Calculated properties

Task: estimate the harmonic transition-state theory on RPBE//rev-vdW-DF2 result for the reaction TiCp(NH)* + H* → Ti(NH)* + CpH* on N/Ti-terminated TiN(100) (remark: only an estimate, as no saddle converged).
Answer: log10 of the forward rate constant in s⁻¹ (200 °C, per site at unit coverages) -12.9, log10 of the forward rate constant in s⁻¹ (300 °C, per site at unit coverages) -8.1, log10 of the forward rate constant in s⁻¹ (400 °C, per site at unit coverages) -4.8 and log10 of the backward rate constant in s⁻¹ (300 °C, per site at unit coverages) 12.5

Task: estimate the PBEsol on HSE06 geometries result for an Al substitutional on Zr (Al$_{Zr}$) in baddeleyite (ZrO$_2$) (charge 0, spin 1/2, about C1 symmetry, nucleus: O with 3 Zr at 2.05 to 2.20 Å, 2.77 Å from the atom with the most spin) (remark: a lower, rearranged state exists; the sign means little, as η is near 1).
Answer: quadrupole coupling eQVzz/h of ¹⁷O 0.96 MHz

Q: What does scalar-relativistic r2SCAN give for the Ne + Cs system (two neutral atoms in free space) (lowest electronic state found, spin-unrestricted)?
A: The net number of unpaired spins (0.7 Å apart) is 1, the net number of unpaired spins (0.8 Å apart) is 1, the net number of unpaired spins (0.9 Å apart) is 1, the net number of unpaired spins (1 Å apart) is 1, the net number of unpaired spins (1.1 Å apart) is 1 and the net number of unpaired spins (1.2 Å apart) is 1.

Task: estimate the HSE06-D3(BJ)//r2SCAN+rVV10 with a ωB97M-V cluster correction result for the reaction Cl* + H* → HCl(g) (recombinative desorption) at the two atoms of one dimer (Si-Cl and Si-H) on H/Si(001)-(2×1), H-covered everywhere but the reaction site (2.36 nm² cell) (remark: not checked against measurements).
Answer: reaction energy (to the separated products) 3.12 eV

Q: What does r2SCAN+rVV10 give for the reaction [C4H12NSi]* + Mo(cht)(CO)3 → [C4H12NSi]Mo(cht)(CO)2* + CO (Mo(cht)(CO)3 = tricarbonyl(cycloheptatriene)molybdenum) at a full inhibitor layer of bis(dimethylamino)dimethylsilane (bound by SiMe2(NMe2)2 + H* → SiC4H12N* + C2H7N; 1.8 per nm²) on amorphous Al2O3 with 7.2 OH per nm² (1.11 nm² cell) (remark: a spectator ligand has slipped on or left its metal; an unconfirmed saddle; one patch of a glass that a learned potential made; the slab has a lower form)?
A: The Bader charge of the reacting N atom at the transition state is -1.43 e, the Bader charge of the reacting Mo atom at the transition state is 1.37 e and the Bader charge of the reacting C atom at the transition state is 1.12 e.

Task: estimate the ωB97M-V/SMD//B3LYP-D4 with no outer waters result for the ligand exchange [Au(H$_2$O)$_2$]⁺ + C$_3$H$_4$N$_2$ → [Au(C$_3$H$_4$N$_2$)(H$_2$O)]⁺ + H$_2$O in water (ligand, in any protonation state: imidazole) (remark: this method missed its lab check; the method's mean absolute error on like measurements is 8.1 log units).
Answer: log10 of the binding constant at 25 °C 13.2 and standard Gibbs energy of reaction at 25 °C -75.1 kJ/mol

Q: What does DFT-r2SCAN give for an O atom (neighbours In at 2.10 Å (which has 5 O), Zn at 2.15 Å (4 O), In at 2.15 Å (5 O), In at 2.19 Å (6 O); 2.65 Å from the defect) at an O vacancy holding one H (charge +1; as H on metal; the missing O was bonded to 3 In and 1 Ga; nearest metals In at 2.2 Å, In at 2.3 Å, Zn at 2.8 Å, In at 2.8 Å and Ga at 3.3 Å) in amorphous In-Ga-Zn oxide (In:Ga:Zn = 4:1:1) (remark: such values missed their lab check; a learned potential made the glass)?
A: The quadrupole coupling C_Q of ¹⁷O is -2.59 MHz and the field-gradient asymmetry η is 0.48.

Q: What does ωB97M-V//ωB97X-D3(BJ) give for the gas-phase dissociative electron attachment e⁻ + FeCp(SiH3)(CO) → Fe(SiH3)(CO)⁻ + Cp (remark: not checked against measurements; the double hybrid and the other functionals disagree; spin-contaminated)?
A: The thermochemical threshold energy at 0 K is 1.96 eV.

Q: What does r2SCAN+rVV10 give for the reaction Ge2H6(g) + H* → GeH3* + GeH4(g) (exchange with a surface group; the molecule's Ge atom gives one of its own H atoms to the leaving group, and takes the surface's) at a surface Ge atom on hydrogen-covered germanium (001) 2×1 surface (2.56 nm² cell) (remark: not checked against measurements)?
A: The adsorption energy before reaction (negative if bound) is -0.38 eV, the reaction energy (from the separated reactants to the separated products) is -0.28 eV, the reaction energy (from the separated reactants to the adsorbed products, before desorption) is -0.50 eV and the desorption energy of the gaseous product is 0.22 eV.

Task: estimate the DFT-r2SCAN result for Au2 Na1 (Fd$\bar{3}$m) (r2SCAN structure).
Answer: product ρλ of resistivity and mean free path (constant mean free path) 15.3 ×10⁻¹⁶ Ω m²

Q: What does DD-PBE0 on HSE06 geometries give for a vacancy of La in hexagonal La2O3 (P-3m1) (charge 0, spin 1/2, about C1 symmetry, nucleus: La with 7 O at 2.28 to 2.81 Å, 4.03 Å from the atom with the most spin) (remark: a lower, rearranged state exists; the state is in doubt; the isotropic part lacks core polarization)?
A: The isotropic ¹³⁹La hyperfine coupling a is -3.46 MHz and the axial ¹³⁹La hyperfine coupling b (A∥ = a + 2b) is 0.55 MHz.

Q: What does r2SCAN+rVV10 give for H$_2$O on amorphous SiO$_2$ bearing 4.1 nm⁻² F (coverage 0.69 per nm², intact) (remark: one small patch, and a learned potential made the glass; the surface is metastable, as it has a lower form)?
A: The deformation energy of the surface is 0.05 eV, the deformation energy of the adsorbate is 0.00 eV, the interaction energy of the deformed adsorbate and surface is -0.43 eV, the nonlocal dispersion term of the adsorption energy is -0.11 eV, the zero-point energy change on adsorption is 0.07 eV and the highest harmonic wavenumber of the adsorbate is 3875 cm-1.